PET-MAD-S 1.6 (machine-learned potential) run on Ga3AlAs3Bi in R3m finished: atomic volume = 25.0 Å³/atom
HISS run on CdBe2STe2 in C222 finished: calculated VBM–CBM gap = 1.13 eV
r²SCAN run on MgSnP2O8 in C2/m finished: lowest q = 0 optical phonon frequency ν_opt (minus sign if imaginary) = 153.6 cm-1, direction-averaged optical dielectric constant = 2.887, orientationally averaged refractive index in the long-wavelength limit = 1.699
HSE06 run on KRbTl2O2 in Cm finished: calculated VBM–CBM gap = 1.92 eV
HSE06 run on ordered Ga0.5Al0.5N in R-3m, at p = 16 GPa finished: calculated VBM–CBM gap = 4.29 eV
PET-OMat-S (machine-learned potential) run on NiAu3Al8 in Pm-3m finished: lowest q = 0 optical phonon frequency ν_opt (minus sign if imaginary) = 84.39 cm-1
PET-MAD-S 1.6 (machine-learned potential) run on Ti4N3 in I4/mmm finished: E_form = -1.84 eV atom⁻¹
SevenNet-0 (machine-learned potential) run on RhAl3 in Pm-3n finished: K0 = 137 GPa
r²SCAN run on TaW3 in Immm, +2% equibiaxial strain in (001) (remark: without LO-TO splitting) finished: highest-frequency Γ mode without LO–TO splitting = 210 cm-1
LDA run on RuO2 in Pnnm, fixed RuN2 cell finished: average DOS within approximately ±0.4 eV of the Fermi level = 0.642 states/eV per atom
PBEsol run on chalcopyrite BeSiAs2 finished: atomic volume = 18.8 Å³/atom
PBEsol run on SrLaPt2Sb2 in P-3m1 finished: elastic tensor component C33 = 75.64 GPa, elastic tensor component C44 = 30.37 GPa, Poisson's ratio (Voigt–Reuss–Hill average) = 0.341, polycrystalline P-wave velocity = 3.517 km/s, transverse wave speed cT in a polycrystalline solid = 1.730 km/s, Debye temperature ΘD from the average sound velocity = 196.2 K
PBEsol run on Mg2CdZn3S6 in P3m1 finished: E_form = -0.98 eV atom⁻¹
LDA run on CrCuTe4 in P2/m, +1.5% equibiaxial strain in (100) finished: average DOS within approximately ±0.2 eV of the Fermi level = 0.419 states/eV per atom, spin polarisation of the electronic states near the Fermi level = -29.40 %, highest spin magnetic moment among all atomic sites = 2.805 Bohr magnetons
PBEsol+DMFT run on MnFe3Au2C2 in Pm finished: largest paramagnetic-state d-shell local moment at long times = 2.467 Bohr magnetons, max. instantaneous d moment = 2.920 Bohr magnetons
PET-OMat-S (machine-learned potential) run on Ti2NbIn in P4/mmm (remark: without LO-TO splitting) finished: highest-frequency Γ mode without LO–TO splitting = 247 cm-1
r²SCAN run on La2TiNbGe2 in P-4m2, +1% equibiaxial strain in (001) finished: average DOS within approximately ±0.2 eV of the Fermi level = 0.874 states/eV per atom, strain energy = 2.266 meV/atom, mean in-plane stress σ∥ (positive = tensile) = 1.375 GPa
bond-order (force field) run on hexagonal ZnTe in P6_3mc, +3% equibiaxial strain in (11-20) finished: lowest q = 0 optical phonon frequency ν_opt (minus sign if imaginary) = 51.41 cm-1
HSE06 run on Ca2LaTaO6 in C2/m finished: calculated minimum vertical band gap = 5.161 eV
MS1 run on Ba2CaZn3O3S3 in R3, -1.5% biaxial strain in the (0001) plane finished: calculated VBM–CBM gap = 3.08 eV
GW (G0W0 from HSE06) run on ordered InP0.2As0.8 in I-4 finished: calculated VBM–CBM gap = 0.59 eV
HISS run on α-GaN, +6.75% shear deformation between [1-100] and [11-20] finished: lowest q = 0 optical phonon frequency ν_opt (minus sign if imaginary) = 148.1 cm-1
r²SCAN run on Al3B4N7 in R3m, at p = 2.5 GPa finished: volumetric strain = -0.898 %
PBEsol+U run on RbCd2BO3Br2 in R32 finished: calculated minimum vertical band gap = 3.146 eV